{"formula": "9R-cesium nickel trifluoride(10-10) slab", "case": "top layer 0.5 Cs (out of Cs3Ni3F), then half a plane of F, 0.5 F (out of 2 F), half a plane of F, CsNi1.5 (out of Cs3Ni3F), F, half a plane of F, 1.5 F (out of 2 F), 2 F, half a plane of F, Cs2Ni3F0.5 (out of Cs3Ni3F) and F, from the bulk band edges", "xc": "r2SCAN+U", "electron affinity (EA) [eV]": 1.5}
{"formula": "BaSc2Te4", "sg": "Pnma, no. 62", "case": "Ba vacancy defect (Vac_Ba), growth conditions most conducive to defect formation", "xc": "r2SCAN+rVV10 with HSE06 band edges", "defect formation enthalpy with the Fermi energy at midgap [eV]": 0.18}
{"formula": "Ba2GaNbO6", "sg": "Fm-3m, no. 225", "case": "F on the O site (F_O), growth conditions most conducive to defect formation", "xc": "r2SCAN with HSE06 band edges", "remark": "further charges may be stable", "E_form at the VBM (q = +1) [eV]": -2.43, "E_form at the VBM (q = 0) [eV]": 1.47}
{"formula": "HgCd3Te4", "sg": "I-42m, no. 121", "case": "interstitial H (H_i)", "xc": "HSE06", "ε(+1/0) − Ev [eV]": 1.15, "Ec − ε(+1/0) [eV]": 0.00}